Computed values

A neutral Li interstitial in LiCrSSe in R3m (28-atom cell, from the pure elements) was studied in DFT (PBE), where its formation energy equals -0.06 eV.
Cs_i⁰ in CsGaS2-mC16 in C2/c (relative to the pure elements, supercell of 32 atoms) was studied in DFT-LDA (remark: doubtful: it includes the strain energy of another functional's geometry), where its formation energy equals 0.16 eV.